DFT results

CrV(111) (Fd-3m, No. 227) (10.0 Å film) was studied in LDA, where its work function equals 4.14 eV.